## ordered Hf<sub>0.5</sub>Zr<sub>0.5</sub>N in C2/m
r2SCAN results
near-Fermi-level density of states (DOS, window half-width ≈ 0.2 eV): 0.307 states/eV per atom

## Au<sub>4</sub>P<sub>4</sub>PbSn in Amm2
PET-OMat-S (machine-learned potential) results
bulk modulus B<sub>0</sub>: 79 GPa

## HfZrVTe6 in P3m1, +1.5% uniaxial strain along [1-100]
LDA results
total magnetic moment per atom: 0.13 μB/atom

## CoPt3Al6 in P3m1, +1.6% biaxial strain in the (0001) plane
PBEsol results
ε<sub>zz</sub> (z normal to the (0001) plane): -1.046 %

## Zn3InAlO6 in R3m, -3% biaxial strain in the (0001) plane, other dimensions held
PBEsol results
harmonic mean of the directional hole effective masses: 1.159 m0
⟨σ<sub>∥</sub>⟩ (tension positive): -12.77 GPa

## bcc Au
PBE results
average band velocity magnitude at E<sub>F</sub>: 13.62 10⁵ m/s
c<sub>11</sub>: 136.2 GPa
c<sub>12</sub>: 146.3 GPa
c<sub>44</sub>: 60.28 GPa

## CuAgBr2 in R3m, -3% uniaxial strain along [0001], other dimensions held
PBEsol results
strain energy E<sub>s</sub>: 5.296 meV/atom
σ (uniaxial, tension positive): -2.199 GPa

## YScGaN3 in Cmmm
PET-OMat-S (machine-learned potential) results
bulk modulus B<sub>0</sub>: 161 GPa